Calculated properties

According to HSE06, Nb10Mo (C2/m) (remark: doubtful: it includes the strain energy of another functional's geometry) has a formation energy of -0.02 eV/atom.
According to PBEsol, C2 Nb1 Ti5 (Pm) has a formation energy of -0.43 eV/atom.
According to PET-OMAD-S (machine-learned potential), Nb14 Pt1 Sn1 (Cmmm) has a formation energy of -0.12 eV/atom.
According to AM05, Ge1 Zr2 (I4/mcm) (remark: doubtful: it includes the strain energy of another functional's geometry) has a formation energy of -0.81 eV/atom.